Q: What does PBEsol+D3 give for the (001) face of tetragonal K4InBr5 [I4/m] (6.5-Å-thick slab)?
A: The electron affinity χ is 1.5 eV.